Simulation summary

Task: estimate the HSE06 on r2SCAN+rVV10 geometries result for layered hexagonal (held flat) GaN with Mg on 16.7% of the cation sites and Hf on 16.7% of the cation sites (clamped to the wurtzite phase's (0001) plane at 0% biaxial strain, one quasi-random Ga32Mg8Hf8N48 cell) (remark: not checked against measurements).
Answer: valence band maximum relative to that of the wurtzite film, aligned at the anions 0.50 eV and energy of the lowest unoccupied state measured from the wurtzite film's, with the anions as the common reference 0.33 eV